r²SCAN+rVV10 run on Be2Zn3S3Te2 (space group R3m) finished: volume = 20.7 Å³ per atom
HSE06 run on LaCsSeTe (space group R3m, no. 160) finished: volume = 39.8 Å³ per atom